| crystal | space group | method | remark | result |
|---|---|---|---|---|
| Na3Nd2DySe6 | C2/m | hybrid DFT (HSE06) | 4f levels left out | calculated band gap 2.5 eV |
| KNiBr3 | P63/mmc | r2SCAN+U+rVV10 | - | electron mass (in the ab plane) 4.0 m_e; electron mass (along c) 20 m_e |
| C16H12CoN2O6 | P21/c | r2SCAN+rVV10 | - | electron mass within layers 6.2 m_e; electron density of states mass 3.1 m_e; effective density of conduction states at 300 K 1.4e+20 per cm³; distance to the next conduction band of its spin 0.01 eV; distance to the conduction bottom of the other spin 0.24 eV; hole mass 13 m_e |
| LaCuZn$_2$Ga | Imm2, #44 | DFT (r2SCAN) | - | interband ε2 (3 eV) 8.0; interband ε2 (5 eV) 7.8 |